DFT results

crystal	space group	case	theory	remark	result
HfO2	Pca21	C on O's site next to Y on Hf's site, in its lowest form at each charge	hybrid DFT (HSE06)	the supercell may bias an open shell's anisotropy; not checked against measurements	hydrostatic strain-induced shift in formation energy for charge state q = 0 at ΔV/V = -1.5% 205 meV; hydrostatic strain-induced shift in formation energy for charge state q = 0 at ΔV/V = +1.5% -203 meV; strain-induced shift in formation energy under +2% in-plane biaxial strain on (001), charge state q = 0 -728 meV; change in defect formation energy at +1% strain under uniaxial stress along [100], charge state 0 -132 meV
quartz (SiO₂)	P3₂21, #154	Cuᵢ-Zr_{Si} associate, charge 0, spin 1/2, about C1 symmetry, nucleus: O with 1 Si at 1.59 Å and 1 Zr at 1.94 Å, 4.05 Å from the atom with the most spin	r²SCAN on HSE06 geometries	this charge is never the stable one; in a test radical the isotropic part was over 25% off the all-electron value	¹⁷O Fermi contact term -13.7 MHz; ¹⁷O anisotropic HFCC A_aniso (A∥ = A_iso + 2A_aniso) -0.92 MHz
the reaction Mo((CH3)3CN)2(N(CH3)2)2* → Mo((CH3)3CN)2(N(CH3)2)* + N(CH3)2* on Mo(321) precovered with 3.0 N(CH3)2 per nm²	-	1.67 nm² cell	harmonic transition-state theory on rev-vdW-DF2	this method missed its lab check on clean surfaces' barriers; any barrier to entering the layer is left out; may be too fast, as any rise to the separated fragments isn't counted	common logarithm of the reaction probability per surface collision from the gas phase at 300 °C, layer blocking not included -16.6
the reaction Ru(Me-amd)2(CO)2* → Ru(Me-amd)2(CO)* + CO* on Ru(0001) precovered with 1.9 Me-amd per nm²	-	1.59 nm² cell, Me-amd: N,N'-dimethylacetamidinate	RPBE//rev-vdW-DF2	no saddle, as the path falls straight to the products	apparent barrier along the proposed path, referenced to the gas-phase reactant 2.12 eV
Ga1 In1 O4 Zn1	P2/m, #10	W_{In} defect, Ga and Zn ordered in rows, charge +2, spin 1/2, on the In site with 6 O at a mean 2.19 Å, about Ci symmetry, nucleus: O with 1 W at 2.01 Å, 1 Zn at 2.06 Å and 2 In at 2.22 to 2.24 Å, 2.01 Å from the atom with the most spin, mean of 2 alike	hybrid DFT (HSE06)	sensitive to the k-mesh	¹⁷O Fermi contact term -3.69 MHz; ¹⁷O anisotropic HFCC A_aniso (A∥ = A_iso + 2A_aniso) -5.12 MHz; ¹⁷O NQCC -0.96 MHz; quadrupole asymmetry parameter 0.67; N↑ − N↓ in the atom's Voronoi cell 0.042 electrons; l = 1 component of the spin population in the atom's PAW sphere 0.011 electrons
W(110)-(2×1) with 0.5 ML of O in threefold hollow sites	-	C atom (in CH3; bonded to 3 H, and to 3 W of the surface) of the adsorbed product of the step AlMe3 → AlMe2* + Me*, at a coverage of 0.88/nm²	RPBE ΔSCF on r²SCAN+rVV10 geometries	not checked against measurements; the product may have lower forms	ΔBE(C 1s) vs. C bonded to 3 H and Al in AlMe3(g) (adsorbate-free surface work function added) -0.58 eV
Rh(CH₂CHCH₂)₃* → Rh(CH₂CHCH₂)₂(CH₂CHCH)* + H* on Rh(100)	-	-	harmonic transition-state theory on RPBE//rev-vdW-DF2	it probably has a faster way to split	common logarithm of the reaction probability per molecule striking the surface from the gas at 300 °C 0.0